First-principles data

Task: estimate the OFR2 result for neutral Zr on the Mg site (ZrMg) in MgZrAuAg (F-43m) (supercell size: 32 atoms).
Answer: D(E) averaged from about 0.4 eV below to about 0.4 eV above EF 0.595 states/eV per atom

Task: estimate the r²SCAN result for wolframite-type FeWO4.
Answer: calculated band gap 0.00 eV

Q: What does HSE06 give for ordered Sc3Hf0.5Zr0.5O6 (Pm)?
A: The calculated band gap is 0.00 eV.

Q: What does r²SCAN give for the (001) surface of HfTa5W6 (Immm) (13.7 Å thick film)?
A: The workfunction is 4.90 eV.

Task: estimate the HSE06 result for Cd replacing Ag (CdAg) in Rb5AgO2Te (P4/mmm) (1 in every 4 substituted).
Answer: calculated largest eigenvalue gap in the neighborhood of the Fermi level 1.681 eV, net spin magnetization integrated over the cell 1 μB and maximum atom-resolved spin moment 0.056 μB

Task: estimate the r²SCAN result for Hf2RhZn (P4/mmm).
Answer: heat of formation -0.55 eV per atom

Task: estimate the PBEsol result for a (110) surface slab of ThIrBi (thickness ≈ 7 Å, Sc substituted for the outermost Th).
Answer: ⟨dNN⟩ 2.706 angstrom, vertical height h between the lowest and highest atoms 4.958 angstrom and first-neighbor distance from a substitutional site to the film's host atoms 2.653 angstrom

Task: estimate the HSE06 result for a neutral Fe monovacancy (VFe) in SrLaFeSnO6 (Pc) (supercell size: 40 atoms) (remark: not the ground state).
Answer: calculated largest eigenvalue gap in the neighborhood of the Fermi level 1.196 eV, calculated HOMO-LUMO energy gap ΔEHL 1.196 eV and maximum atom-resolved spin moment 3.522 μB

Task: estimate the GAM result for neutral H at an interstitial site (H_i) in Mo2Si3C5 (Cm) (supercell size: 30 atoms) (remark: doubtful: the average over energy may be far from the value at the Fermi level itself, and can even change the other way).
Answer: D(E) averaged from about 0.4 eV below to about 0.4 eV above EF 0.337 states/eV per atom

Q: What does HSE06 give for Si replacing Ga (SiGa) (site 2 of 3) in ordered Ga0.375Al0.625As0.875Sb0.125 (Cm) (1 in every 6 substituted)?
A: The calculated largest eigenvalue gap in the neighborhood of the Fermi level is 1.396 eV and the calculated HOMO-LUMO energy gap ΔEHL is 0.000 eV.

Q: What does r²SCAN give for Sb replacing Te (SbTe) in Sn3Te2S2 (P-1) (1 in every 10 substituted)?
A: The lattice parameter a is 4.099 angstrom, the unit-cell edge length b is 6.927 angstrom, the unit-cell parameter c is 7.880 angstrom, the doped-site bond distance d_avg, averaged over the 5 nearest neighbours is 3.074 angstrom and the per-atom volume change ΔV/V0 is -0.515 %.

Task: estimate the sX-LDA result for the (0001) surface of Mg3BN3 (P63/m) (11.2 Å film).
Answer: CBM depth below vacuum 2.96 eV

Task: estimate the PET-OMat-S (machine-learned potential) result for the (110) surface of Ca5Mg4Y (P4/mmm) (5.5 Å film).
Answer: surface energy γ 0.45 J m-2

Q: What does HISS give for the (11-20) surface of Au2Sn3 (R-3c) (10.9 Å thick film) (remark: doubtful: it includes the strain energy of another functional's geometry)?
A: The surface energy γ is 0.72 J m-2.

Task: estimate the PBEsol+U result for Cu replacing Ni (CuNi) in NiSnO3 (R3c) (1 in every 8 substituted).
Answer: net spin magnetization integrated over the cell 1 μB and maximum atom-resolved spin moment 1.727 μB

Task: estimate the r²SCAN result for Li2Si3GeAs6 (P1).
Answer: compression modulus 55 GPa